Simulation summary

K2Ba2BiSb (No. 115)
functional: GGA-PBEsol
remark: doubtful
mean clamped-ion dielectric constant: 6.549
n∞ (orientational average): 2.559